Simulation summary

amorphous 3:2:1 indium-gallium-zinc oxide, O atom (bonded to 1 In, 1 Ga and 2 Zn at 1.90 to 2.11 Å), defect-free quenched configuration #6 by r2SCAN with semicore states (remark: such values missed their lab check; a learned potential made the glass) => ¹⁷O quadrupolar coupling constant C_Q 2.62 MHz
O vacancy close to the SiO2/Si0.25Ge0.75(001) interface, with unstrained Si0.25Ge0.75, site in the amorphous SiO2 film, 1.6 Å off interface 2, CN = 2 (Si) by TASK (remark: one site in one model; shallow levels aren't counted) => stable charge from the valence band maximum to the conduction band minimum of Si0.25Ge0.75 0.00 e
β-Si3N4(0001) with a NH2 coverage of 6.0 nm⁻² and a NH coverage of 6.0 nm⁻², etch step (*N)2(*NH)Si(NH2) + HCl(g) → (*N)2(*NH)SiCl + NH3(g) (HCl replacing NH2), periodic surface cell, 1.50 nm² in area by ωB97M-V//r2SCAN+rVV10 with a CCSD(T) cluster correction (remark: r2SCAN+rVV10 missed its lab check on barriers; a higher saddle may lie on the way; the saddle covers only a later part of the step; the saddle covers only part of the step) => reverse activation energy from the adsorbed products 1.60 eV
pristine Ta-terminated θ-TaN (0001) surface, ordered monolayer of the thiol C8H18S (R-SH → RS* + ½ H2, R = octyl) by optB88-vdW on rev-vdW-DF2 geometries (remark: this kind of calculation missed its lab check) => most stable coverage by energy per molecule (among 3.84, 4.48 and 5.38) 4.48 molecules/nm²